PuPoO$_4$ [I4$_1$/amd]
functional: r2SCAN+U
mean Bader charge (Pu): 2.52 e
mean Bader charge (Po): 2.49 e
mean Bader charge (O): -1.25 e

Ti3MnRu2Al3 [P-62m]
functional: r2SCAN meta-GGA
mean Bader charge (Ti): 1.21 e
mean Bader charge (Mn): -2.11 e
mean Bader charge (Ru): -2.40 e
mean Bader charge (Al): 1.09 e

WIn$_2$O$_6$ [Pnnm]
functional: r2SCAN meta-GGA
mean Bader charge (In): 2.05 e
mean Bader charge (W): 3.18 e
mean Bader charge (O): -1.21 e

Ca5C2Se [Cm]
functional: r2SCAN meta-GGA
mean Bader charge (Ca): 0.78 e
mean Bader charge (C): -0.93 e
mean Bader charge (Se): -1.55 e